Simulation summary

| Formula | Symmetry | System | Theory | Result |
|---|---|---|---|---|
| Mo3B4(170) slab | Immm, orthorhombic | - | PBEsol | γ_surf 2.7 J m-2 |
| K4Na3LiSi8 | P21/c, monoclinic | - | r²SCAN | ΔH_f -0.1 eV atom⁻¹ |
| Ga3W2Mo2Se11 | C2 | - | r2SCAN+rVV10 | density 6.69 g/cc; signed distance to the hull of all other phases (positive above) 9 meV atom⁻¹; E_coh per atom 4.43 eV atom⁻¹ |
| Cu3ScSe3 | P-31m, trigonal | temperature: 300 | Boltzmann equation in PET-MAD, on a structure that the potential relaxed and DFT didn't | wave-like tunneling fraction of κ_L at room temperature from the Boltzmann transport equation with a machine learning potential 18.83 %; four-phonon scattering rate normalized to the total rate for heat-carrying phonons at room temperature (BTE with MLP force constants) 17.7 %; MFP below which phonons contribute 50% of κ_lat at room temperature (ML potential, BTE) 25.4 nm; 300 K lattice thermal conductivity (LTC) along a from the Peierls–Boltzmann equation using a machine-learned potential 1.16 W/(m·K); lattice contribution to the thermal conductivity along b at room temperature (Boltzmann transport, ML interatomic potential) 1.16 W/(m·K); lattice thermal conductivity along [001] at room temperature obtained by solving the BTE with MLIP force constants 1.60 W/(m·K) |
| Ba4CaSnNb2O12 | R-3m, rhombohedral | - | r²SCAN | atomic volume 15 Å3/atom |
| cubic pyrochlore Sc2Ge2O7 | - | gap: G0W0 | the Bethe-Salpeter equation (on r2SCAN's bands, from G0W0's gap) | computed energy of the lowest optically active exciton (with E_g from G0W0) 5.84 eV |
| Li3Hf5Co3Ni2Ge5 | C2, monoclinic | - | HSE06 | computed E_g (direct) 1.50 eV |
| Rb2SnCl2F2(001) slab | Pnma, orthorhombic | - | r2SCAN+rVV10 | ionization energy 5.3 eV |
| Y3BiN2 | P63/mmc, hexagonal | - | r²SCAN | ΔH_f -1.5 eV atom⁻¹ |
| La2Ir3Al | R-3m, rhombohedral | - | r²SCAN | net magnetization 0.0 μB per atom |
| K5O | Cmcm, orthorhombic | - | r²SCAN | atomic volume 51 Å3/atom |
| Sc2SbI2 | P-3m1, trigonal | - | r²SCAN | density 4.89 g/cc; signed distance to the hull of all other phases (positive above) -27 meV atom⁻¹; E_coh per atom 3.91 eV atom⁻¹; electronic DOS g(E_F) 0.39 per eV per atom |
| Sc2Hf5O13 | R3, rhombohedral | - | r²SCAN | atomic volume 11 Å3/atom |
| Co5Pt2 | C2/m, monoclinic | - | r²SCAN | density 13.23 g/cc; signed distance to the hull of all other phases (positive above) 56 meV atom⁻¹; E_coh per atom 5.06 eV atom⁻¹; electronic DOS g(E_F) 0.79 per eV per atom |
| MgHfN2 | P3m1, trigonal | - | r²SCAN | computed energy gap 2.8 eV |
| Sr3In2O6 | I4/mmm | gap: G0W0 | the Bethe-Salpeter equation (on r2SCAN's bands, from G0W0's gap) | computed energy of the lowest optically active exciton (with E_g from G0W0) 3.35 eV |